Computed values

glassy Ga₁₉Ge₄₇Se₃₄; r2SCAN+rVV10 (remark: a learned potential made the glass; this method failed its lab check; its conductivities tend to be low); kAF (T = 300 K): 0.281 W/(m·K); thermal diffusivity D at T = 300 K: 0.178 mm²/s
glassy B₄₀C₆₀ (density 2.356 g/cm³); r2SCAN+rVV10 (remark: a learned potential made the glass; this method failed its lab check; its conductivities tend to be low); kAF (T = 300 K): 1.77 W/(m·K); thermal diffusivity D at T = 300 K: 0.810 mm²/s
glassy Si₁₃C₆₅H₂₂ (at.%, density 2.106 g/cm³); r2SCAN+rVV10 (remark: a learned potential made the glass; this method failed its lab check; its conductivities tend to be low); kAF (T = 300 K): 1.01 W/(m·K); thermal diffusivity D at T = 300 K: 0.564 mm²/s
amorphous Ge11Sb10Te79; r2SCAN+rVV10 (remark: a learned potential made the glass; this method failed its lab check; its conductivities tend to be low); kAF (T = 300 K): 0.138 W/(m·K); thermal diffusivity D at T = 300 K: 0.121 mm²/s
glassy 81.7SnO₂·18.3Ga₂O₃; r2SCAN+rVV10 (remark: a learned potential made the glass; this method failed its lab check; its conductivities tend to be low); kAF (T = 300 K): 0.841 W/(m·K); thermal diffusivity D at T = 300 K: 0.338 mm²/s
glassy 70.9Y₂O₃·29.1SiO₂; r2SCAN+rVV10 (remark: a learned potential made the glass; this method failed its lab check; its conductivities tend to be low); kAF (T = 300 K): 0.856 W/(m·K); thermal diffusivity D at T = 300 K: 0.380 mm²/s
glassy 70.1ZnO·20.1In₂O₃·9.7Al₂O₃; r2SCAN+rVV10 (remark: a learned potential made the glass; this method failed its lab check; its conductivities tend to be low); kAF (T = 300 K): 0.739 W/(m·K); thermal diffusivity D at T = 300 K: 0.287 mm²/s
amorphous La73Y18Ba9 oxide; r2SCAN+rVV10 (remark: a learned potential made the glass; this method failed its lab check; its conductivities tend to be low); kAF (T = 300 K): 0.699 W/(m·K); thermal diffusivity D at T = 300 K: 0.343 mm²/s
amorphous Ti90Bi10 oxide; r2SCAN+rVV10 (remark: a learned potential made the glass; this method failed its lab check; its conductivities tend to be low); kAF (T = 300 K): 1.10 W/(m·K); thermal diffusivity D at T = 300 K: 0.424 mm²/s
glassy In₁₇Se₈₃; r2SCAN+rVV10 (remark: a learned potential made the glass; this method failed its lab check; its conductivities tend to be low); kAF (T = 300 K): 0.146 W/(m·K); thermal diffusivity D at T = 300 K: 0.108 mm²/s
amorphous Ta80Hf20 oxide; r2SCAN+rVV10 (remark: a learned potential made the glass; this method failed its lab check; its conductivities tend to be low); kAF (T = 300 K): 0.671 W/(m·K); thermal diffusivity D at T = 300 K: 0.298 mm²/s
amorphous In52Ga48 oxide; r2SCAN+rVV10 (remark: a learned potential made the glass; this method failed its lab check; its conductivities tend to be low); kAF (T = 300 K): 0.791 W/(m·K); thermal diffusivity D at T = 300 K: 0.312 mm²/s
glassy Si₃₀B₄₂N₁₉O₉ (density 2.638 g/cm³); r2SCAN+rVV10 (remark: a learned potential made the glass; this method failed its lab check; its conductivities tend to be low); kAF (T = 300 K): 1.02 W/(m·K); thermal diffusivity D at T = 300 K: 0.458 mm²/s
glassy (ZrO₂)₀.₆₁(HfO₂)₀.₃₉; r2SCAN+rVV10 (remark: a learned potential made the glass; this method failed its lab check; its conductivities tend to be low); kAF (T = 300 K): 0.933 W/(m·K); thermal diffusivity D at T = 300 K: 0.368 mm²/s
glassy 21.2Ga₂O₃·40SnO₂·38.8ZnO; r2SCAN+rVV10 (remark: a learned potential made the glass; this method failed its lab check; its conductivities tend to be low); kAF (T = 300 K): 0.808 W/(m·K); thermal diffusivity D at T = 300 K: 0.312 mm²/s
glassy 61.9HfO₂·19Al₂O₃·19ZrO₂; r2SCAN+rVV10 (remark: a learned potential made the glass; this method failed its lab check; its conductivities tend to be low); kAF (T = 300 K): 0.863 W/(m·K); thermal diffusivity D at T = 300 K: 0.344 mm²/s